First-principles data

crystal, symmetry, case, theory, remark, ionisation energy [eV]
Bi2Se2Te, R3m, "sheet, 2 layers", r²SCAN+D3(BJ), doubtful, 5.11
(11-20) ordered Hg0.5Zn0.5O surface, "R-3m, rhombohedral", 8.0 Å thick film, r²SCAN+D4, -, 5.58
ordered MoS1.5Te0.5, "P2/m, monoclinic", "two-dimensional (2D) nanosheet, number of layers: 3", rVV10, doubtful, 5.51
(110) NaBaHgBi surface, "F-43m, cubic", 11.3 Å thick film, HISS+SOC, -, 3.20